## InAgSeS (space group I2₁2₁2₁), vacant Se site
HSE06 results
remark: further charges may be stable
transition level (0/2+) above E_v: 0.41 eV
transition level (0/2+) below E_c: 0.82 eV